Simulation summary

* diamond (carbon), arsenic-magnesium pair (As$_{C}$–Mg$_{C}$), charge 0, spin 1/2, about C3v symmetry, nucleus: C with 4 C at 1.53 to 1.54 Å, 6.1 Å from the atom with the most spin, mean of 3 alike: PBEsol on HSE06 geometries isotropic ¹³C hyperfine coupling constant 7.91 MHz, dipolar ¹³C hyperfine coupling constant T (A∥ = a$_{iso}$ + 2T) 0.78 MHz, Voronoi spin population of the atom 0.006 electrons
* cubic yttrium(III) oxide, silicon-vacancy pair (Si$_{Y}$–V$_{O}$), charge +3, C1 symmetry, local vibrational mode: the highest of 4: r2SCAN (remark: its lab check passed, but had no case like this) ω$_{harm}$ 816 cm-1, harmonic wavenumber for ²⁸Si → ³⁰Si isotopic substitution at the Si atom of the defect 804 cm-1
* a-C:H (36 at.% H, C$_{96}$H$_{54}$), reaction C-C + HBr → C-Br + H-C of one molecule with one C-C bond, at one 1.58 Å bond picked for a low transition state, with the attacked C bonded to 4 C, and the leaving C to 1 H and 2 C at angles of 110° and 125° to the bond, with the molecule beside it, before it reacts: r2SCAN+rVV10 (remark: the glass is a bond-switching model; the molecule is no longer intact at the start) Bader charge on the attacked C atom -0.01 e, net atomic charge of the leaving C from Bader analysis -0.07 e, QTAIM charge of the molecule's Br atom -0.75 e, transferred-H Bader charge 0.14 e
* amorphous SiO2 with 4.1 OH per nm², reaction O-H* + O-Ge(OH)3* → (O)2Ge(OH)2* + H2O (condensation; following O-H* + GeCl4 → O-GeCl3* + HCl and then O-GeCl3* + H2O → O-GeCl2(OH)* + HCl and then O-GeCl2(OH)* + H2O → O-GeCl(OH)2* + HCl and then O-GeCl(OH)2* + H2O → O-Ge(OH)3* + HCl; the grafted Ge is bonded to one O of the surface), 1.45 nm² cell: r2SCAN+rVV10 (remark: one patch of a glass that a learned potential made) ZPE correction to the forward activation energy -0.05 eV, zero-point energy correction to ΔE, products separated -0.08 eV
* interstitial-type O defect near the boundary of non-crystalline Al$_2$O$_3$ on non-crystalline SiO$_2$, host a-SiO$_2$, depth from interface 1: 5.5 Å, bonded neighbors: 2 Si at q = +1, 2 Si at q = -2: TASK (remark: one site in one model; a metastable level in HSE06; includes a wider rearrangement of the stack; the defect moves or rebonds away from this site; not converged with the cell's size; its depth differs with its charge; the same calculation in HSE06 missed its lab check) 0/-1 CTL referenced to the VBM of amorphous Al$_2$O$_3$ 1.07 eV
* amorphous indium-gallium oxide (1:1 In:Ga), Ga atom (bonded to 5 O; 3.59 Å from the defect) at an O vacancy (charge 0; the missing O was bonded to 2 In and 2 Ga; nearest metals Ga at 1.3 Å, In at 1.9 Å, In at 2.2 Å, Ga at 2.6 Å and Ga at 3.6 Å): r2SCAN (remark: such values missed their lab check; a learned potential made the glass) ⁷¹Ga quadrupole coupling constant (C_Q) -20.4 MHz, asymmetry parameter of the nuclear quadrupole interaction 0.81
* Y- and P-codoped o-Hf$_{0.5}$Zr$_{0.5}$O$_2$ (Pca2₁), Y at 3.12% and P at 3.12% of the cation sublattice, unstressed, one Hf$_{15}$Zr$_{15}$YPO$_{64}$ SQS, uniform polarization inversion, polar → tetragonal → reversed polar: r2SCAN+rVV10 volume per cation at the transition state 33.73 Å³, calculated bandgap energy (at the transition state) 4.30 eV
* SiOₓ (amorphous, x = 1.75, cell formula Si$_{40}$O$_{70}$), reaction Si-O + HCl → Si-Cl + H-O of one molecule with one Si-O bond, encounter complex before reaction at one typical 1.63 Å bond, first shell of attacked Si: 4 O, of departing O: 2 Si, angle at O 137°: r2SCAN+rVV10 (remark: the glass is a bond-switching model) distance of the departing oxygen atom from the attacked silicon atom 1.63 angstrom, interatomic distance from the attacked Si center to the Cl of the reacting molecule 4.03 angstrom, separation between the incoming molecule's Cl and the transferred H 1.29 angstrom, internuclear distance r from the migrating H to the leaving-group O 3.15 angstrom
* bilayer of a-HfO$_2$ on top of a-In$_3$GaZn$_2$O$_8$, In atom (bonded to 1 H at 1.83 Å and 4 O at 2.02 to 2.19 Å; bonded to the added H; 1.3 Å into the amorphous In3GaZn2O8 from the interface) at an O vacancy with added 2 H (charge +2; 1.3 Å into the amorphous In3GaZn2O8 from the interface) in a stack: PBEsol ΔSCF on HSE06 geometries (remark: atoms' shifts narrowly missed their lab check; one small model of the interface) In 3d binding energy shift relative to the average inside the defect-free amorphous In$_3$GaZn$_2$O$_8$ 0.44 eV, In 3d core-level shift in the initial-state approximation, relative to the average for atoms inside the amorphous In$_3$GaZn$_2$O$_8$ in the absence of the defect 0.57 eV, screening contribution to the In 3d binding-energy shift with respect to the average inside the a-In$_3$GaZn$_2$O$_8$ without the defect -0.13 eV
* aqueous reaction Si(OH)$_3$-OH + HF$_2$⁻ (Si–O bond scission), 2 additional explicit water molecules, 1 M etchant, associative mechanism: ωB97M-V/C-PCM//B3LYP-D4 (remark: this method missed its lab check) ΔG‡ at 25 °C (maximum rise in G from the reactants or any prior minimum) 43.2 kJ mol⁻¹, log10 of the pseudo-first-order Eyring rate constant per bond in s⁻¹ at 25 °C and 1 mol/L etchant 5.2
* the reaction Al(N(CH3)2)2(iPr-amd)* → Al(N(CH3)2)(iPr-amd)* + N(CH3)2* on Al/Cu-terminated θ-CuAl2(101), iPr-amd: N,N'-diisopropylacetamidinate: harmonic transition-state theory on optB88-vdW//rev-vdW-DF2 (remark: the same calculation in rev-vdW-DF2 missed its lab check on barriers) log₁₀ of the forward rate constant k$_f$ (s⁻¹) at 200 °C 10.7, log₁₀ of the forward rate constant k$_f$ (s⁻¹) at 300 °C 11.1, log₁₀ of the forward rate constant k$_f$ (s⁻¹) at 400 °C 11.4, common logarithm of the rate constant of the back reaction in s⁻¹ per site, at 300 °C and unit coverages 4.7, log₁₀ of the surface reaction probability per collision from the gas phase at 300 °C 0.0
* the fifth transition state in the aqueous cleavage of the Si-N bond of Si(NH2)(OH)2-NHSiH3 (a cluster model of silicon nitride) by HF with H3PO4, 3 further explicit waters, etchant at 1 mol/L, its parts already together, associative path; at this point: Si-O breaks: B3LYP-D4/C-PCM Si-N bond distance (bond to the leaving group) 1.951 angstrom, magnitude of the imaginary vibrational frequency 72 cm-1
* B-niobia, niobium-site vanadium: HSE06 (remark: the carriers may be the host's own; a charge may not be stable; a further charge may be stable; this method missed its lab check) highest stable charge state 2 e
* bare Ti(0001), C atom (in CO; bonded to O, and to 3 Ti of the surface) of reacted Mo(CO)6 (split into C4MoO4 (on Ti), C (on Ti), O (on Ti) and CO (on Ti)), coverage 0.84 per nm²: r2SCAN+rVV10 (remark: other products may be lower) bond length d(C-O) 1.41 angstrom, shortest adsorbate–surface C–Ti distance 2.04 angstrom, d$_{max}$(C–Ti_surf) 2.12 angstrom, height relative to the topmost heavy atom of the surface before adsorption 1.3 angstrom
* wurtzite gallium mononitride, phosphorus-fluorine pair (P$_{N}$–F$_{i}$), M$_{tot}$ = 1 μ_B at q = +2, M$_{tot}$ = 0 μ_B at q = +1, metastable state at q = +1: DD-r2SCAN (remark: it has rearranged away from the named sites; one charge is never the lowest (negative U); such values missed their lab check) relaxation energy in charge state +2, from the equilibrium geometry of charge state +1 0.79 eV, S$_{HR}$ in charge state +2, from the geometry of charge state +1 26, effective phonon frequency ħΩ for charge state +2 in the +2/+1 configuration coordinate diagram 27 meV, relaxation energy in charge state +1, from the equilibrium geometry of charge state +2 0.65 eV, S$_{HR}$ in charge state +1, from the geometry of charge state +2 21, effective phonon frequency ħΩ for charge state +1 in the +2/+1 configuration coordinate diagram 26 meV
* cubic osmium monosilicide in #221, isolated [110] nanowire with a diameter of 0.48 nm, made, 6 atoms/cell, cell formula Os$_3$Si$_3$: RPBE on rescaled r2SCAN geometries (remark: this method missed its lab check on elements' work functions; partly reconstructed from the ideal cut; counted from a Fermi level inside its gap) workfunction ϕ 4.43 eV
* amorphous In-Ga-Zn-O (In:Ga:Zn = 1:4:1), Zn atom (neighbours O at 1.95, 1.99 and 2.07 Å; nearest metal Ga at 2.84 Å; 1.66 Å from the defect) at an O vacancy (charge +1; the missing O was bonded to 2 Ga and 1 Zn; nearest metals Ga at 1.7 Å, Zn at 1.7 Å, Ga at 2.9 Å, Ga at 3.1 Å and Ga at 3.3 Å): r2SCAN (remark: not checked against measurements; a learned potential made the glass; the isotropic part lacks core polarization; this form is never the stable one in HSE06) ⁶⁷Zn Fermi contact coupling constant 93.0 MHz, ⁶⁷Zn hyperfine coupling A$_{xx}$ (smallest-magnitude principal value) 85.0 MHz, intermediate-magnitude principal value of the ⁶⁷Zn hyperfine tensor 91.0 MHz, zinc-67 principal hyperfine parameter A of largest magnitude 104 MHz
* dissociation of adsorbed Ti(CH$_3$)Cl$_3$ into adsorbed TiCl$_3$ and CH$_3$ on the Si-terminated (111) surface of C54 TiSi$_2$ carrying 17.6 H atoms per nm², A = 1.36 nm²: harmonic transition-state theory on r2SCAN+rVV10//rev-vdW-DF2 (remark: the same calculation in rev-vdW-DF2 missed its lab check on clean surfaces' barriers; the layer has a lower arrangement that the search missed; the barrier may be far too high, as the path may not begin at the reactant's lowest pose; the surface itself rearranges; the layer rearranges into a higher form than its reference, and a lower one may exist; the search may have missed a lower arrangement of the layer; may include a further rebuilding of the surface; only an estimate, as no saddle converged; may be too fast, as any rise to the separated fragments isn't counted) log10 of the unblocked reaction probability per gas-surface encounter at 300 °C (no blocking by the layer) -7.0
* hydroxylated monoclinic ZrO2(-111), with 4.5 bridging OH per nm², surface Zr atom (bonded to 6 O, and to N of the adsorbate; 1.3 Å below the adsorbate-free surface's top heavy atom) beside the adsorbed product of the step O-H* + O-Hf(NMe2)3* → (O)2Hf(NMe2)2* + HNMe2 (earlier: Hf(NMe2)4 binds at O-H and loses NMe2 as HNMe2), coverage 0.75 per nm²: PBEsol ΔSCF on r2SCAN+rVV10 geometries (remark: its lab check passed, but had no case like this; the product may have lower forms; less sure for a transition metal in a compound) Zr 3d5/2 relative binding energy (substrate line set to zero) -0.11 eV
* α-PbO2-type TiO2 with 2 In for Ti and 1 Mo for Ti in 16 formula units, lowest arrangement found, stress-free, space group P1: r2SCAN+rVV10 (remark: not checked against measurements; the α-PbO2-type cell's phonons weren't tested) average bond length at the Ti sites 1.937 angstrom, effective number of nearest neighbors around Ti 5.4, average bond length at the Mo sites 1.878 angstrom, effective number of nearest neighbors around Mo 5.3, average bond length at the In sites 2.130 angstrom, effective number of nearest neighbors around In 5.9
* gas-phase insertion Pt(CH3)3Cp + SiF2 → Pt(SiF2CH3)(CH3)2Cp: ωB97X-D3(BJ) (remark: spin-contaminated) ΔS‡(298 K, 1 bar) relative to separated reactants on the singlet surface -181.9 J/(mol K), zero-point vibrational energy contribution to the enthalpy of activation from separated reactants along the singlet path 1.0 kJ mol⁻¹
* diamond cubic elemental silicon in #227, gold-antimony pair (Au$_{Si}$–Sb$_{Si}$), charge -1, spin 1/2, about Cs symmetry, nucleus: Si with 4 Si at 2.34 to 2.36 Å, 5.82 Å from the atom with the most spin, mean of 2 alike: HSE06 Voronoi spin population of the atom 0.014 electrons, s-orbital spin population in the atom's PAW sphere 0.001 electrons, PAW-sphere p spin population of the atom 0.005 electrons
* Mo in Im-3m, free-standing 1.18 nm thick (111) film, 13 atomic layers, with 5.8 N atoms/nm² adsorbed in an ordered layer on the top face: PBEsol on rescaled r2SCAN geometries density of states at the Fermi energy per conductor atom 0.798 states/(eV atom)
* CH2 on Te's site in free-standing monolayer 2H-MoTe2: rev-vdW-DF2 (remark: not checked against measurements) formation energy when neutral (from graphite, H2 gas and solid Te) 1.49 eV
* 16-formula-unit rock-salt MgO supercell with 2 Ge_Mg and 2 V_Mg, stress-free P4/mmm structure, most stable ordering found, pseudocubic frame with a ≤ b ≤ c: LDA (remark: the same calculation in r2SCAN+rVV10 missed its lab check; functionals disagree on whether it's polar) soft-mode frequency (E ∥ a) 47 cm-1, soft-mode frequency ω$_s$ in the b direction 324 cm-1, ω$_{soft}$ (E ∥ c) 324 cm-1, soft-mode fraction of the ionic dielectric constant along a 0.95, fraction of the b-axis ionic permittivity due to the soft mode 0.12, relative contribution of the soft mode to the lattice dielectric constant along c 0.12
* a Si dangling bond (backed by two Si and one O) near the interface of HfO2 on Si(001), 0.4 Å into the Si from interface 1, the upper (001) face of Si against HfO2, total charge 0, reaction: Si-H + H′2 → Si-H′ + HH′: r2SCAN+rVV10 + transition-state theory with a kT/h prefactor (remark: one path at one site in one model; the same calculation in HSE06 missed its lab check) log10 of the ZPE-corrected forward rate constant in s⁻¹ at 125 °C -12.6, log10 of the ZPE-corrected forward rate constant in s⁻¹ at 400 °C -1.9
* reaction AlCpI* → Al(Cp)* + I* on Al-terminated NiAl(100): optB88-vdW//rev-vdW-DF2 (remark: the same calculation in rev-vdW-DF2 missed its lab check; an adsorbate's ring lies on the surface, and has nearly left its metal) barrier height from the adsorbed reactant to the transition state 0.17 eV
* bare Co(0001), C atom (in CO; bonded to O, and to 3 Co of the surface; one of 2 alike) of the adsorbed product of the step W(CO)5* → W(CO)4* + CO* (earlier: W(CO)6 dissociates at its bond to CO), coverage 1.19 per nm²: r2SCAN+rVV10 (remark: the product may have lower forms) bond length d(C-O) 1.18 angstrom, shortest adsorbate–surface C–Co distance 1.85 angstrom, d$_{max}$(C–Co_surf) 2.10 angstrom, height relative to the topmost heavy atom of the surface before adsorption 1.5 angstrom
* AlN(10-10), with one OH on each top Al and one H on each top N, band of the N-H stretch of hydrogen-bonded NH bonded to three Al (one mode per cell) at the reacting site after the step O-H* + HfCl4 → O-HfCl3* + HCl, 0.9 nm² cell: PBEsol (remark: the product may have lower forms) bond length averaged over the stretching bonds 1.046 angstrom
* bromellite (beryllium monoxide), oxygen-site arsenic, neutral defect, S = 1/2, concentration 1 × 10²⁰ cm⁻³, directionally averaged: r2SCAN + T-matrix and Boltzmann transport (remark: this method missed its lab check; leaves out scattering by the defect's spin or reorientation) lattice thermal conductivity at 300 K with defect scattering from the mass difference only 182 W/mK, κ$_L$ (300 K, defect IFC perturbation only) 134 W/mK
* N_O in amorphous In-Ga-Zn-O (In:Ga:Zn = 2:2:1), site: O, original bonds: O–Ga 1.85 Å, O–Ga 1.86 Å, O–In 2.25 Å: HSE06 (remark: a learned potential made the glass; not checked against measurements, and a related check on crystals missed; a single hole may be bound too weakly; one site in one model) donor ionization energy (1+/0) 0.59 eV, (1+/0) charge transition level above the VBM 1.86 eV
* amorphous indium-gallium oxide (1:2 In:Ga), O atom (neighbours Ga at 1.85 Å (which has 4 O), Ga at 1.93 Å (5 O), Ga at 1.93 Å (5 O); 3.09 Å from the defect) at an O vacancy (charge 0; the missing O was bonded to 3 Ga; nearest metals Ga at 1.6 Å, Ga at 1.7 Å, Ga at 2.3 Å, Ga at 2.9 Å and Ga at 3.1 Å): HSE06 ΔSCF on r2SCAN geometries (remark: not checked against measurements; a learned potential made the glass) O 1s XPS binding energy shift vs. the mean over O atoms in the defect-free film 0.18 eV